{"formula": "Al2MoRh3", "sg": "P4/mmm", "xc": "PBEsol", "electronic density of states near the Fermi level (within about 0.2 eV) [states/eV per atom]": 0.385, "Hill-averaged shear modulus G_H [GPa]": 135.0, "Young's modulus (Voigt–Reuss–Hill average) [GPa]": 341.0, "single-crystal elastic constant C11 [GPa]": 438.0, "single-crystal elastic constant C12 [GPa]": 115.8, "single-crystal elastic constant C13 [GPa]": 174.6}
{"formula": "NZr", "sg": "P-62m", "case": "biaxially strained by +2.4% in the (0001) plane, cell otherwise fixed", "xc": "r2SCAN", "electronic density of states near the Fermi level (within about 0.2 eV) [states/eV per atom]": 0.676, "E_strain [meV per atom]": 23.57, "mean in-plane stress σ_∥ (positive = tensile) [GPa]": 11.34}